Computed values

The reaction C4H11O3Si* + H* → C4H10 + H2O3Si* at a full inhibitor layer of butyltrihydroxysilane (bound by Si(nBu)(OH)3 + OH* → SiC4H11O3* + H2O; 4.2 per nm²) on amorphous HfO2 with 6.7 OH per nm² (1.19 nm² cell) was studied in r2SCAN+rVV10 (remark: one patch of a glass that a learned potential made; other bonds change too), where its Bader charge of the reacting O atom at the transition state equals -1.27 e, its Bader charge of the reacting H atom at the transition state equals 0.35 e, its Bader charge of the reacting Si atom at the transition state equals 3.21 e and its Bader charge of the reacting C atom at the transition state equals -0.76 e. Bis(dimethylamino)dimethylsilane adsorbed on wurtzite CoO(0001) with 5.7 bridging OH per nm² (a model of cobalt's native oxide) (1.40 nm² cell) was studied in transition-state theory on HSE06-D3(BJ)//r2SCAN+rVV10 (remark: not checked against measurements; includes a rearrangement of the surface), where its log10 of the rate constant of molecular desorption in s⁻¹ (150 °C) equals 11.8. Within transition-state theory on rev-vdW-DF2//r2SCAN+rVV10, the reaction RuCpEt(CO)2 → Ru(C5H5)(CO)2* + Et* (RuCpEt(CO)2 = dicarbonyl(cyclopentadienyl)(ethyl)ruthenium) on disordered RuO<sub>2</sub> layer on Ru(0001), with 3.8 OH per nm² (a model of ruthenium's native oxide) (1.57 nm² supercell, gas pressure 10 Pa) (remark: this method missed its lab check on sticking probabilities; its electronic state is in doubt; one patch of a glass that a learned potential made; the product can fall back, so it assumes a further step that takes 1 s; with estimated vibrations) is found to have a log10 of the net rate per site in s⁻¹, ignoring competing reactions (150 °C) of -14.2, a log10 of the net rate per site in s⁻¹, ignoring competing reactions (250 °C) of -14.3, a log10 of the net rate per site in s⁻¹, ignoring competing reactions (350 °C) of -14.4 and a log10 of the net rate per site in s⁻¹, ignoring competing reactions (450 °C) of -14.4. H2O adsorbed on a full inhibitor layer of octylphosphonic acid (bound by OctPO3H2 → PC8H18O3* + ½ H2; 5.7 per nm²) on clean (0001) facet of Ru (1.57 nm² supercell, gas pressure 10 Pa) was studied in transition-state theory on optB88-vdW//r2SCAN+rVV10 (remark: r2SCAN+rVV10 missed its lab check on layers' densities and losses; includes a rearrangement of the surface), where its log10 of the equilibrium fractional coverage by the intact molecule, ignoring reactions (250 °C) equals -3.8. Within rev-vdW-DF2//r2SCAN+rVV10, (1,3-cyclohexadiene)(p-cymene)ruthenium adsorbed on hydroxylated m-ZrO<sub>2</sub>(-111) with 4.5 bridging OH/nm² (1.33 nm² surface unit cell) (remark: not checked against measurements) is found to have a molecular adsorption energy (negative if bound) of -0.95 eV. Within rev-vdW-DF2//r2SCAN+rVV10, the reaction Ru(CO)3(tmm·H)* + H2 → RuH(CO)3* + tmm·H2 on Si(100)-(2×1), with one H on each dimer atom, carrying the product of Si-H* + Ru(tmm)(CO)3 → Si-Ru(CO)3(tmm·H)* (1.18 nm² surface unit cell) (remark: not checked against measurements; the precursor's own reaction is doubtful) is found to have an activation barrier (from the adsorbed state) of 1.26 eV, a transition-state energy (relative to the separated reactants) of 1.22 eV, a reaction energy (from the separated reactants to the adsorbed products) of -0.38 eV, a reaction energy (from the separated reactants to the separated products) of 0.70 eV and a desorption energy of the gaseous product of 1.08 eV. HfCl4 adsorbed on a full inhibitor layer of aniline (bound by aniline → C6H6N* + ½ H2; 3.9 per nm²), less one molecule per cell, on bare cubic TaN(100), distorted (1.54 nm² cell) was studied in transition-state theory on r2SCAN+rVV10 (remark: not checked against measurements; its electronic state is in doubt; the ideal slab's distortion is peculiar to this cell; with estimated vibrations), where its Arrhenius activation energy of molecular desorption (250 °C) equals 2.92 eV, its log10 of the prefactor of molecular desorption in s⁻¹ (250 °C) equals 18.0, its log10 of the rate constant of molecular desorption in s⁻¹ (150 °C) equals -16.8, its log10 of the rate constant of molecular desorption in s⁻¹ (250 °C) equals -10.2 and its log10 of the rate constant of molecular desorption in s⁻¹ (350 °C) equals -5.7. Within optB88-vdW//r2SCAN+rVV10, tricarbonyl(trimethylenemethane)ruthenium adsorbed on a full inhibitor layer of methanesulfonic acid (bound by MeSO3H → CH3SO3* + ½ H2; 5.6 per nm²) on TiN(100) (clean surface) (1.78 nm² surface unit cell) (remark: not checked against measurements; its electronic state is in doubt) is found to have a molecular adsorption energy (negative if bound) of -0.51 eV. Within rev-vdW-DF2//r2SCAN+rVV10, the reaction MoF6 → MoF5* + F* at a full inhibitor layer of ethanol (bound by EtOH → C2H5O* + ½ H2; 6.7 per nm²), less one molecule per cell, on clean (110) facet of W (1.48 nm² surface unit cell) (remark: not checked against measurements; from a constrained structure, not a true saddle; the inhibitors move aside, over an unknown barrier; the reference layer relaxed to a lower form; the top may be a constrained point on the way into the layer) is found to have a transition-state energy (relative to the separated reactants) of -0.45 eV and a shift of the transition-state energy by the inhibitor (inhibited less uninhibited surface, each at its best site) of 2.16 eV. Within transition-state theory on rev-vdW-DF2//r2SCAN+rVV10, Co(CO)3(NO) adsorbed on a full inhibitor layer of butanethiol (bound by BuSH → C4H9S* + ½ H2; 6.1 per nm²) on clean (111) facet of Cu (1.48 nm² supercell, gas pressure 10 Pa) (remark: not checked against measurements; with estimated vibrations) is found to have a log10 of the equilibrium fractional coverage by the intact molecule, ignoring reactions (250 °C) of -10.8. Within HSE06-D3(BJ)//r2SCAN+rVV10, the reaction N-H* + MoCl5 → N-MoCl4* + HCl at a full inhibitor layer of butyltrihydroxysilane (bound by Si(nBu)(OH)3 + NH2* → SiC4H11O3* + NH3; 3.4 per nm²) on amorphous Si3N4 with 4.3 NH2 and 4.3 NH per nm² (1.16 nm² cell) (remark: not checked against measurements; a higher saddle may lie on the way; from a constrained structure, not a true saddle; its edge-sharing tetrahedra may be unusually reactive; its electronic state is in doubt; one patch of a glass that a learned potential made; the slab has a lower form) is found to have an activation barrier (from the adsorbed state) of 2.77 eV. The reaction Si3H8 → Si2H5* + SiH3* on clean p(2×2)-reconstructed Si<sub>0.5</sub>Ge<sub>0.5</sub>(100) surface with asymmetric dimers (1.22 nm² surface unit cell) was studied in rev-vdW-DF2//r2SCAN+rVV10 (remark: r2SCAN+rVV10 missed its lab check on barriers; a lower path may exist; one random arrangement of the alloy), where its activation barrier (from the adsorbed state) equals 0.64 eV and its transition-state energy (relative to the separated reactants) equals -0.07 eV. The reaction O-H* + Ir(MeCp)(chd) → O-Ir(MeCp)(chd·H)* (Ir(MeCp)(chd) = (1,3-cyclohexadiene)(methylcyclopentadienyl)iridium) at a full inhibitor layer of (dimethylamino)trimethylsilane (bound by SiMe3(NMe2) + H* → SiC3H9* + C2H7N; 0.7 per nm²) on methylated a-SiO<sub>2</sub> (SiOCH model) with 2.8 Si-CH<sub>3</sub> and 1.4 OH per nm² (1.45 nm² supercell, gas pressure 10 Pa) was studied in transition-state theory on rev-vdW-DF2//r2SCAN+rVV10 (remark: not checked against measurements; one patch of a glass that a learned potential made; the slab may have a lower form; with estimated vibrations), where its log10 of the rate constant of the reaction from the adsorbed state in s⁻¹ (250 °C) equals -6.8. The reaction O-H* + MoF6 → O-MoF5* + HF (with that O pulled off the surface in the product's settled form) on hydroxylated wurtzite ZnO(0001), with 5.6 bridging OH per nm² (1.08 nm² cell, gas at 10 Pa) was studied in transition-state theory on rev-vdW-DF2//r2SCAN+rVV10 (remark: this method missed its lab check on sticking probabilities; the polar slab has an unscreened field; the saddle may be that of another motion), where its log10 of the reverse rate constant in s⁻¹ (250 °C) equals 9.8 and its log10 of the reaction probability per collision (250 °C) equals 0.0. Within r2SCAN+rVV10, H2 adsorbed on a full inhibitor layer of acetic acid (bound by AcOH + OH* → C2H3O2* + H2O; 3.4 per nm²) on amorphous WO<sub>3</sub> with 4.1 OH/nm² (model of the native oxide on W) (1.46 nm² surface unit cell) (remark: one patch of a glass that a learned potential made; the reference surface relaxed to a lower form) is found to have a shortest distance from the molecule's H to the surface's O of 2.83 Å and a net Bader charge of the adsorbed molecule of 0.01 e. Within r2SCAN+rVV10, the reaction [C4H7O]* + MoCl5 → Cl* + [C4H7O]MoCl4* at a full inhibitor layer of butanal (bound by butanal → C4H7O* + ½ H2; 5.4 per nm²) on bare Pt(111) (1.67 nm² cell) (remark: not checked against measurements; the reference layer relaxed to a lower form) is found to have a reaction energy (from the separated reactants to the adsorbed products) of 0.23 eV. The reaction C2H5O* + H2O → EtOH + OH* at a full inhibitor layer of ethanol (bound by EtOH + OH* → C2H5O* + H2O; 5.6 per nm²) on Cu native-oxide surrogate, Cu<sub>2</sub>O(100) with 5.6 bridging OH per square nanometer (1.43 nm² surface unit cell) was studied in rev-vdW-DF2//r2SCAN+rVV10 (remark: r2SCAN+rVV10 missed its lab check on layers' densities and losses; the gaseous product is hardly bound there), where its reaction energy (from the separated reactants to the adsorbed products) equals 0.38 eV. The reaction Ru(tmm)(CO)3 → C7H5O3Ru* + H* (by C-H scission; Ru(tmm)(CO)3 = tricarbonyl(trimethylenemethane)ruthenium) on Co(0001) with 1 ML of H in fcc hollow sites (0.84 nm² surface unit cell) was studied in RPBE//r2SCAN+rVV10 (remark: r2SCAN+rVV10 missed its lab check on barriers), where its activation barrier (from the adsorbed state) equals 2.79 eV and its transition-state energy (relative to the separated reactants) equals 3.06 eV. MoO2Cl2 adsorbed on a full inhibitor layer of (dimethylamino)trimethylsilane (bound by SiMe3(NMe2) → SiC5H14N* + H*; 2.7 per nm²) on bare CoSi2(111), ending in a Si-Co-Si trilayer (1.10 nm² cell) was studied in r2SCAN+rVV10 (remark: it binds more strongly between the inhibitors), where its shortest distance from the molecule's Mo to an inhibitor's H equals 3.32 Å, its height of the precursor's Mo above the undisturbed layer's top heavy atom equals 1.5 Å and its net Bader charge of the adsorbed molecule equals -0.23 e. Within r2SCAN+rVV10, a full inhibitor layer of aniline (bound by aniline → C6H6N* + ½ H2) on (2×1)-O/Mo(110) with 1/2 ML of O at 3-fold sites (supercell area 1.82 nm², surface density 3.9 molecules per nm²) is found to have a work function of 3.95 eV. The reaction MoO2Br* + H2 → MoHO2* + HBr on amorphous Ta<sub>2</sub>O<sub>5</sub> with an OH density of 4.7 per nm², holding the product of O-H* + MoO<sub>2</sub>Br<sub>2</sub> → O-MoO<sub>2</sub>Br* + HBr (1.27 nm² surface unit cell) was studied in HSE06-D3(BJ)//r2SCAN+rVV10 (remark: not checked against measurements; one patch of a glass that a learned potential made; the precursor's own reaction is doubtful; the slab has a lower form), where its transition-state energy (relative to the separated reactants) equals 1.44 eV, its reaction energy (from the separated reactants to the adsorbed products) equals 1.04 eV, its reaction energy (from the separated reactants to the separated products) equals 1.46 eV and its desorption energy of the gaseous product equals 0.43 eV. The reaction O-H* + Ru(EtCp)2 → O-Ru(EtCp)* + EtCpH (Ru(EtCp)2 = bis(ethylcyclopentadienyl)ruthenium) at a full inhibitor layer of aniline (bound by aniline + OH* → C6H6N* + H2O; 3.3 per nm²) on hydroxylated hexagonal La<sub>2</sub>O<sub>3</sub>(0001) (10.0 OH/nm²) (1.20 nm² supercell, gas pressure 10 Pa) was studied in transition-state theory on optB88-vdW//r2SCAN+rVV10 (remark: not checked against measurements; from a constrained structure, not a true saddle; the slab has a lower form; the surface has many forms, and lower ones may exist; with estimated vibrations), where its log10 of the rate constant of the reaction from the adsorbed state in s⁻¹ (250 °C) equals -40.0.